DFT results

According to r2SCAN meta-GGA, Sr2GaTe4 [P21/m] has a unit cell dimension a of 8.031 Å, a cell length b of 6.649 Å, a c of 9.361 Å, a ρ of 5.246 g/cm³, a ⟨dNN⟩ of 2.837 Å and an angle β between the conventional lattice vectors a and c of 106.9 °. According to r2SCAN meta-GGA, Hf6O [R-3] has a unit cell dimension a of 5.550 Å and a c of 15.29 Å. At the GGA-PBEsol level, an Ag-on-Cu substitution (site 2 of 2) in Co7Cu3 [P-6m2] (dopant: Ag, 16.7%) shows a unit cell dimension a of 2.486 Å, a c of 20.50 Å, a mean dopant-site bond length (CN = 12) of 2.621 Å and a volumetric strain based on volume per atom of 2.910 %. At the r2SCAN meta-GGA level, a Co-on-Cu substitution (12-fold site) in Hf3Cu4Si2 [P-62m] (1 out of 12) shows a unit cell dimension a of 6.277 Å, a c of 3.927 Å, a mean dopant-site bond length (CN = 12) of 2.724 Å and a volumetric strain based on volume per atom of -0.481 %.